Computed values

intermetallic WAl5 (space group No. 182), As_Al (site 2 of 3), 1/40 substitution
functional: MACE-MPA-0 (machine-learned potential)
substitutional energy: 0.8 eV

ZrCo4Au (space group F-43m), Ir substituting for Co, 1 in 16
functional: r²SCAN
substitutional energy: -0.5 eV